hybrid DFT (HSE06) gives C on O's site next to Si on Hf's site in HfZrO4 in Pc (polar orthorhombic phase, Hf and Zr in alternate (001) planes, charge -1, spin 1/2, on the O site with 2 Hf and 2 Zr at a mean 2.19 Å, about C1 symmetry, nucleus: C with 1 Si at 1.87 Å, 2 Zr at 2.33 to 2.44 Å and 1 Hf at 2.35 Å, part of the defect and with the most spin) (remark: this charge is never the stable one) a ¹³C Fermi contact term a of 57.4 MHz, an anisotropic ¹³C HFC A<sub>aniso</sub> (A∥ = A<sub>iso</sub> + 2A_aniso) of 60.1 MHz, an atomic spin population (Voronoi partitioning) of 0.705 electrons, a spin-up minus spin-down s occupation in the atom's PAW sphere of 0.020 electrons and an integrated p spin density inside the atomic PAW sphere of 0.346 electrons. hybrid DFT (HSE06) predicts that Be<sub>Si</sub> in 4H-SiC (4H polytype, charge 0, spin 1, on the hexagonal site of Si, about Cs symmetry, nucleus: C with 3 Si at 1.87 Å and 1 Be at 2.07 Å, with the most spin, mean of 2 alike) has a ¹³C Fermi contact term a of 27.4 MHz, an anisotropic ¹³C HFC A<sub>aniso</sub> (A∥ = A<sub>iso</sub> + 2A_aniso) of 19.9 MHz, an atomic spin population (Voronoi partitioning) of 0.438 electrons, a spin-up minus spin-down s occupation in the atom's PAW sphere of 0.015 electrons and an integrated p spin density inside the atomic PAW sphere of 0.239 electrons. r2SCAN on HSE06 geometries gives Ga<sub>C</sub> in cubic diamond (C) (charge 0, spin 1/2, about C3v symmetry, nucleus: C with 3 C at 1.50 to 1.52 Å and 1 Ga at 1.78 Å, 2.92 Å from the atom with the most spin, mean of 3 alike) (remark: in a test radical the isotropic part was over 25% off the all-electron value) a ¹³C Fermi contact term a of 2.61 MHz and an anisotropic ¹³C HFC A<sub>aniso</sub> (A∥ = A<sub>iso</sub> + 2A_aniso) of 4.57 MHz. DD-PBE0 on HSE06 geometries gives a C<sub>O</sub>-C<sub>O</sub> pair in α-Al<sub>2</sub>O<sub>3</sub> (charge +1, spin 1/2, about C1 symmetry, nucleus: C with 1 C at 1.32 Å and 3 Al at 2.04 to 2.10 Å, part of the defect, 1.32 Å from the atom with the most spin) a ¹³C Fermi contact term a of -6.57 MHz, an anisotropic ¹³C HFC A<sub>aniso</sub> (A∥ = A<sub>iso</sub> + 2A_aniso) of 30.8 MHz and an atomic spin population (Voronoi partitioning) of 0.283 electrons. PBEsol on HSE06 geometries gives a Si<sub>B</sub>-C<sub>N</sub> pair in cubic BN (charge +1, spin 1/2, about C3v symmetry, nucleus: C with 3 B at 1.56 to 1.57 Å and 1 Si at 1.74 Å, part of the defect and with the most spin) (remark: probably depends on the cell's size) a ¹³C Fermi contact term a of 39.8 MHz, an anisotropic ¹³C HFC A<sub>aniso</sub> (A∥ = A<sub>iso</sub> + 2A_aniso) of 16.3 MHz and an atomic spin population (Voronoi partitioning) of 0.149 electrons. r2SCAN on HSE06 geometries predicts that a Sr<sub>Zr</sub>-C<sub>O</sub> pair in monoclinic ZrO<sub>2</sub> (charge +1, spin 1/2, on the O site with 3 Zr at a mean 2.09 Å, about C1 symmetry, nucleus: C with 2 O at 1.35 to 1.44 Å, 3 Zr at 2.43 to 2.77 Å and 1 Sr at 2.54 Å, part of the defect and with the most spin) (remark: this charge is never the stable one; in a test radical the isotropic part was over 25% off the all-electron value) has a ¹³C Fermi contact term a of 155 MHz and an anisotropic ¹³C HFC A<sub>aniso</sub> (A∥ = A<sub>iso</sub> + 2A_aniso) of 60.9 MHz. DD-PBE0 on HSE06 geometries predicts that B on Al's site next to C on N's site in wurtzite AlN in P63mc (charge 0, spin 1/2, about C1 symmetry, nucleus: C with 1 B at 1.65 Å and 3 Al at 2.00 to 2.10 Å, part of the defect and with the most spin) has a ¹³C Fermi contact term a of 32.4 MHz, an anisotropic ¹³C HFC A<sub>aniso</sub> (A∥ = A<sub>iso</sub> + 2A_aniso) of 55.7 MHz and an atomic spin population (Voronoi partitioning) of 0.619 electrons. PBEsol on HSE06 geometries gives a W<sub>Hf</sub>-C<sub>O</sub> pair in baddeleyite-type HfO<sub>2</sub> (charge -2, spin 1, on the O site with 4 Hf at a mean 2.20 Å, about C1 symmetry, nucleus: C with 1 W at 2.04 Å and 3 Hf at 2.10 to 2.17 Å, part of the defect, 2.04 Å from the atom with the most spin) a ¹³C Fermi contact term a of -8.59 MHz, an anisotropic ¹³C HFC A<sub>aniso</sub> (A∥ = A<sub>iso</sub> + 2A_aniso) of -1.76 MHz and an atomic spin population (Voronoi partitioning) of 0.111 electrons.